DFT results

## Hf₂Gd₂O₅S₂ (I4/mmm, #139)
r2SCAN results
max. phonon frequency: 958 cm^-1
highest longitudinal-optic mode frequency at the Brillouin zone centre: 955 cm^-1
⟨ωph⟩: 288 cm^-1
equivalent Debye temperature for the first phonon frequency moment: 552 K
maximum phonon gap width Δω_max: 78 cm^-1
phonon zero-point energy EZP: 53.5 meV atom⁻¹

## Sr5(BO3)3Br (C2221)
r2SCAN results
max. phonon frequency: 1354 cm^-1
highest longitudinal-optic mode frequency at the Brillouin zone centre: 1354 cm^-1

## Re₂SrBa₃O₉ (P6₃/m, #176)
r2SCAN results
remark: may be too low, without LO-TO splitting
max. phonon frequency: 803 cm^-1

## MgCu2-type Mo₂Hf
r2SCAN results
max. phonon frequency: 331 cm^-1
⟨ωph⟩: 167 cm^-1
equivalent Debye temperature for the first phonon frequency moment: 321 K
maximum phonon gap width Δω_max: 0 cm^-1
phonon zero-point energy EZP: 31.1 meV atom⁻¹
heat capacity per unit mass at constant volume and 298 K: 0.190 J/(g K)

## ordered Rb₀.₅K₀.₅HgAs (P3̄m1, #164)
r2SCAN+rVV10 results
remark: may be too low, without LO-TO splitting
max. phonon frequency: 200 cm^-1

## caesium magnesium chloride (CsMgCl₃) (P6₃/mmc, #194)
r2SCAN+rVV10 results
max. phonon frequency: 389 cm^-1
⟨ωph⟩: 158 cm^-1
equivalent Debye temperature for the first phonon frequency moment: 302 K
maximum phonon gap width Δω_max: 9 cm^-1
phonon zero-point energy EZP: 29.3 meV atom⁻¹
heat capacity per unit mass at constant volume and 298 K: 0.445 J/(g K)

## HfAuGa (F-43m)
r2SCAN results
max. phonon frequency: 194 cm^-1
highest longitudinal-optic mode frequency at the Brillouin zone centre: 184 cm^-1
⟨ωph⟩: 137 cm^-1
equivalent Debye temperature for the first phonon frequency moment: 263 K
maximum phonon gap width Δω_max: 12 cm^-1
phonon zero-point energy EZP: 25.5 meV atom⁻¹

## InY₃S₆ (Pnnm, #58)
r2SCAN results
max. phonon frequency: 399 cm^-1
highest longitudinal-optic mode frequency at the Brillouin zone centre: 399 cm^-1
⟨ωph⟩: 196 cm^-1
equivalent Debye temperature for the first phonon frequency moment: 376 K
maximum phonon gap width Δω_max: 21 cm^-1
phonon zero-point energy EZP: 36.4 meV atom⁻¹

## SnBaTe₂ (P2₁/c, #14)
r2SCAN+rVV10 results
max. phonon frequency: 158 cm^-1
highest longitudinal-optic mode frequency at the Brillouin zone centre: 158 cm^-1
⟨ωph⟩: 86 cm^-1
equivalent Debye temperature for the first phonon frequency moment: 165 K
maximum phonon gap width Δω_max: 0 cm^-1
phonon zero-point energy EZP: 16.0 meV atom⁻¹

## Ga₃AgAs₂Se₂ (P4̄m2, #115)
r2SCAN results
max. phonon frequency: 286 cm^-1
highest longitudinal-optic mode frequency at the Brillouin zone centre: 285 cm^-1
⟨ωph⟩: 159 cm^-1
equivalent Debye temperature for the first phonon frequency moment: 304 K
maximum phonon gap width Δω_max: 0 cm^-1
phonon zero-point energy EZP: 29.5 meV atom⁻¹

## V₂ZnO₂F₈ (P1̄, #2)
r2SCAN+rVV10 results
max. phonon frequency: 1143 cm^-1
highest longitudinal-optic mode frequency at the Brillouin zone centre: 1142 cm^-1
⟨ωph⟩: 340 cm^-1
equivalent Debye temperature for the first phonon frequency moment: 653 K
maximum phonon gap width Δω_max: 376 cm^-1
phonon zero-point energy EZP: 63.3 meV atom⁻¹

## rhombohedral B₁₃C₂
r2SCAN results
max. phonon frequency: 1573 cm^-1
⟨ωph⟩: 694 cm^-1
equivalent Debye temperature for the first phonon frequency moment: 1332 K
maximum phonon gap width Δω_max: 506 cm^-1
phonon zero-point energy EZP: 129.1 meV atom⁻¹
heat capacity per unit mass at constant volume and 298 K: 1.03 J/(g K)